the Mn-Rh-Al compound MnRh2Al3 (space group No. 123) was studied in TPSS (remark: doubtful: it includes the strain energy of another functional's geometry), where its formation energy equals -0.8 eV atom⁻¹.

BaGa2B2O7 (space group No. 155) was studied in SevenNet-l3i5 (machine-learned potential), where its formation energy equals -2.3 eV atom⁻¹.